Simulation summary

gaseous AlCl2(iPr-amd), name: dichloro(N,N'-diisopropylacetamidinato)aluminium by binary-encounter-Bethe (BEB) theory on G0W0 levels//ωB97X-D3(BJ) (remark: this method missed its lab check) -> total electron-impact ionization cross section at the peak 35.7 Å²
vacancy-compensated La-doped Pca2₁ Hf₀.₂₅Zr₀.₇₅O₂, La on 12.5% of cation sites and vacancies on 3.12% of O sites, stress-free, one quasi-random Zr21Hf7La4O62 cell, single domain, axis 1 the long one and 3 along the polarization as counted from fluorite by r2SCAN (remark: not checked against measurements; the polar phase is strongly distorted) -> elastic stiffness constant C44 66 GPa, elastic stiffness constant C55 55 GPa, elastic stiffness constant C66 74 GPa
m-HfO₂, H–O complex (Hᵢ–Oᵢ), net spin 1 μB at charge +2 and 0 μB at charge +1, in a metastable form at charge +1 by HSE06 (remark: the pair isn't bound at some charges; one vibration describes it poorly; one charge is only metastable; the host also self-traps holes; from an extrapolated curve; such barriers missed their lab check, and real ones can be far lower) -> classical hole capture barrier at charge +1 from the configuration coordinate diagram 0.11 eV, non-radiative hole-capture barrier by Marcus theory, starting from charge state +1 0.08 eV
α-cristobalite SiO₂(101) surface with 4.9 single silanol groups per nm², band of the O-H stretch of hydrogen-bonded OH bonded to Si (the lower in wavenumber of 2 such; one mode per cell) at the reacting site after the step O-SiMe3* + SiH2(NEt2)2 → O-SiH2(NEt2)* + SiMe3(NEt2) (earlier: SiMe3(NMe2) binds at O-H and loses NMe2 as HNMe2), 1.6 nm² cell by r2SCAN+rVV10 (remark: not checked against measurements; the product may have lower forms) -> infrared band strength per cell for out-of-plane polarisation 610 km/mol
Au [Fm-3m], Hf migration by the vacancy mechanism, on Au's site, paired with a vacancy of Au by optB86b-vdW on r2SCAN geometries (remark: the same calculation in r2SCAN missed its lab check on differences between solutes) -> intrinsic diffusion activation energy (equilibrium vacancies) 2.02 eV, activation energy of diffusion at a fixed vacancy concentration 1.41 eV
the aqueous oxidation of the Si-H bond of Si(OH)3-H by H2O2 with HF, 3 further explicit waters, etchant at 1 mol/L, its parts already together, multistep oxidation by r2SCAN-D4/SMD//B3LYP-D4 (remark: this method missed its lab check; the change with temperature is unreliable) -> log₁₀(k_TST/s⁻¹) per bond (80 °C, [preassociated etchant] = 1 M) 1.9
Cl on O's site in amorphous In-Zn oxide (In:Zn = 1:1), at an O site originally bonded to Zn at 1.93 Å, In at 2.11 Å, In at 2.13 Å, In at 2.62 Å by r2SCAN (remark: a learned potential made the glass; not checked against measurements; one site in one model; includes a lasting rearrangement of the glass) -> Fermi level, counted upwards from the conduction band minimum, at which the ion takes two electrons and parts into a neutral O vacancy and a distant ion (charge +1) 0.93 eV
β-Ga₂O₃ [C2/m, monoclinic], Br at the O position (Br_O), on the O site with 3 Ga neighbours at a mean 1.91 Å, net spin 1 μB at charge +2 and 0 μB at charge +1 by HSE06 (remark: one charge is never the lowest (negative U); the host also self-traps holes; such energies were too low in their lab check) -> E_opt (vertical), hole photoionization to the valence band from charge +2 1.62 eV
SiF₂N(CH₃)₂ adsorbate on a Si/Ti-terminated (131) slab of C54-type TiSi₂ (bulk axes a < b < c) by optB88-vdW//rev-vdW-DF2 (remark: the same calculation in rev-vdW-DF2 missed its lab check) -> formation energy w.r.t. CH₄(g), NH₃(g), SiH₄(g), HF(g) and H₂(g) -3.31 eV
post-reactive complex for RuHCl₃ + BH₃ → RuH₂Cl₂ + BH₂Cl (ligand exchange, gas phase), singlet by ωB97X-D3(BJ) -> d(Ru–B) of the additional bond between the reactants 2.00 angstrom, Mayer bond order of the additional Ru–B bond between the two reactants 0.87, d(Ru–H) of the additional bond between the reactants 1.75 angstrom, Mayer bond order of the additional Ru–H bond between the two reactants 0.34, H-H bond length for the extra bond linking the two reactants 1.01 angstrom, Mayer BO of the additional intermolecular H-H bond between the reactants 0.39
elementary step Mo((CH₃)₃CN)2(N(CH₃)₂)2(ads) → Mo(CH₃C(CH₂)(CH₃)N)((CH₃)₃CN)(N(CH₃)₂)2(ads) + H(ads) on CH₃-precovered Mo(110) (5.7 CH₃ nm⁻²), 1.75 nm² cell by harmonic transition-state theory on RPBE//rev-vdW-DF2 (remark: getting through the layer probably has a higher barrier; may be too fast, as any rise to the separated fragments isn't counted) -> decadic logarithm of the reactive sticking coefficient at 300 °C in the absence of blocking by the layer -60.7
amorphous InGaZnO_x (In/Ga/Zn molar ratio 1/2/1), Ga atom (bonded to 4 O; 2.77 Å from the defect) at interstitial H (charge +1; as a hydroxyl; nearest metals Zn at 2.2 Å, Zn at 2.6 Å, Ga at 2.7 Å, Ga at 2.8 Å and In at 2.9 Å) by LAK on r2SCAN geometries (remark: such values missed their lab check; a learned potential made the glass) -> C_Q (e²qQ/h) of ⁷¹Ga 25.6 MHz
amorphous InGaZnO_x (In/Ga/Zn molar ratio 1/1/2), O atom (bonded to 2 Ga and 1 Zn; 1.76 Å from the defect) at interstitial H (charge +1; as a hydroxyl; nearest metals Zn at 2.4 Å, Zn at 2.6 Å, Ga at 2.6 Å, In at 2.8 Å and Ga at 2.8 Å) by LAK on r2SCAN geometries (remark: such values missed their lab check; a learned potential made the glass) -> ¹⁷O quadrupolar coupling constant C_Q 3.68 MHz
Ti at the coincidence interface of Ir(111) with N-terminated wurtzite AlN(000-1), one solute atom per 0.77 nm², matched at 4:3 surface cells, rotated by 30°, AlN strained by 1% and 1% by PBEsol (remark: the same calculation in r2SCAN missed its lab check; an idealized interface, with no sites tried inside the AlN; the fracture surfaces are metastable; includes a transfer of charge that parted faces wouldn't have) -> Rice-Wang ΔW_sep per solute, solute retained on the cleaved AlN surface (< 0 embrittling) -2.71 eV
reaction SiH₂Cl₂* → SiHCl₂* + H* on Si-terminated CoSi₂(111) precovered with 4.0 (Cp) per nm², 1.49 nm² cell by RPBE//rev-vdW-DF2 (remark: the layer has a lower arrangement that the search missed; the layer rearranges into a higher form than its reference, and a lower one may exist) -> transition-state level on the energy profile, with the gas-phase reactant as zero 1.99 eV
chlorine substituting for oxygen in amorphous indium gallium zinc oxide (In:Ga:Zn = 1:3:2), mean over sites by HSE06 (relaxed in HSE06) (remark: a learned potential made the glass; not checked against measurements; a lower hop is often missed; one hop doesn't show how mobile it is) -> lowest single-hop migration barrier of Cl, charge +1 1.41 eV